Hf9Ni11 [I4/m] was studied in r²SCAN, where its bulk resistivity times mean free path along the axis where the product is largest equals 23.0 ×10⁻¹⁶ Ω m².
LaMgPd4Ga2 [R-3m] was studied in r²SCAN, where its bulk resistivity times mean free path along the axis where the product is largest equals 22.9 ×10⁻¹⁶ Ω m².
intermetallic CaZnPb [P6₃mc, no. 186] was studied in r²SCAN, where its bulk resistivity times mean free path along the axis where the product is largest equals 186 ×10⁻¹⁶ Ω m².
strontium platinum oxide (Sr₃PtO₆) [R3̄, no. 148] was studied in r²SCAN, where its bulk resistivity times mean free path along the axis where the product is largest equals 70.4 ×10⁻¹⁶ Ω m² and its spin polarization of the current equals -100 %.